alpha-ZnCl2 by DFT (r2SCAN) → ΔH_f -1.38 eV atom⁻¹ [lab value: formation enthalpy -415.3 kJ/mol (α, 298 K)]
Cu2HgSnTe2S2 (space group C2) by r2SCAN+rVV10 → shear modulus of elasticity 22 GPa, tensile modulus 58 GPa
Rh6Sn4B (space group P63/mmc), (10-11) surface by DFT (r2SCAN) → E_surf 1.46 J/m^2
Ba5Ag2 (space group C2/c) by DFT (r2SCAN) → ΔH_f -0.15 eV atom⁻¹